LAK on r2SCAN geometries run on amorphous oxide with a metal composition of In:Ga:Zn = 4:1:1, O atom (bonded to 4 In; 3.55 Å from the defect) at an O vacancy (charge 0; the missing O was bonded to 4 In; nearest metals In at 1.9 Å, In at 2.2 Å, In at 2.3 Å, In at 2.7 Å and In at 3.9 Å) (remark: such values missed their lab check; a learned potential made the glass) finished: NQCC C_Q for ¹⁷O = 2.47 MHz
LAK on r2SCAN geometries run on Ga-Zn-O in the amorphous phase (Ga:Zn at. ratio 5:1), O atom (bonded to 3 Ga; 3.00 Å from the defect) at interstitial H (charge +1; as a hydroxyl; nearest metals Ga at 2.4 Å, Ga at 2.4 Å, Ga at 2.8 Å, Ga at 3.0 Å and Ga at 3.1 Å) (remark: such values missed their lab check; a learned potential made the glass) finished: NQCC C_Q for ¹⁷O = 3.73 MHz
LAK on r2SCAN geometries run on amorphous oxide with a metal composition of In:Ga:Zn = 10:1:1, O atom (bonded to 3 In at 1.97 to 2.20 Å), undefected host, quenched structure no. 5 (remark: such values missed their lab check; a learned potential made the glass) finished: NQCC C_Q for ¹⁷O = 3.50 MHz
r2SCAN with semicore states run on amorphous oxide with a metal composition of In:Ga:Zn = 3:2:1, O atom (bonded to 1 In, 1 Ga and 1 Zn at 1.82 to 2.31 Å), undefected host, quenched structure no. 5 (remark: such values missed their lab check; a learned potential made the glass) finished: NQCC C_Q for ¹⁷O = 4.07 MHz
HSE06 on r2SCAN geometries run on In-Ga-O in the amorphous phase (In:Ga at. ratio 1:2), O atom (bonded to 3 In; 3.84 Å from the defect) at an O vacancy (charge 0; the missing O was bonded to 2 In and 1 Ga; nearest metals Ga at 1.5 Å, In at 1.8 Å, In at 2.3 Å, Ga at 3.4 Å and Ga at 3.4 Å) (remark: such values missed their lab check; a learned potential made the glass) finished: NQCC C_Q for ¹⁷O = 5.96 MHz
HSE06 on r2SCAN geometries run on amorphous oxide with a metal composition of In:Ga:Zn = 2:3:1, O atom (bonded to 1 In and 2 Ga; 1.75 Å from the defect) at interstitial H (charge -1; as a hydroxyl; nearest metals Ga at 2.3 Å, Ga at 2.3 Å, Ga at 2.7 Å, In at 2.8 Å and In at 2.9 Å) (remark: such values missed their lab check; a learned potential made the glass; metals trap two of the electrons, and in HSE06 such forms are almost never as stable as charge +1) finished: NQCC C_Q for ¹⁷O = -4.77 MHz
r2SCAN with semicore states run on Ga-Zn-O in the amorphous phase (Ga:Zn at. ratio 1:1), O atom (bonded to 2 Ga and 1 Zn at 1.83 to 2.06 Å), undefected host, quenched structure no. 6 (remark: such values missed their lab check; a learned potential made the glass) finished: NQCC C_Q for ¹⁷O = 5.25 MHz
DFT-r2SCAN run on In-Ga-O in the amorphous phase (In:Ga at. ratio 2:1), O atom (bonded to 3 In; 2.78 Å from the defect) at an O vacancy (charge 0; the missing O was bonded to 3 In; nearest metals In at 1.6 Å, In at 1.9 Å, In at 2.3 Å, In at 3.3 Å and In at 3.5 Å) (remark: such values missed their lab check; a learned potential made the glass) finished: NQCC C_Q for ¹⁷O = 5.94 MHz, asymmetry ηQ of the quadrupole coupling tensor = 0.37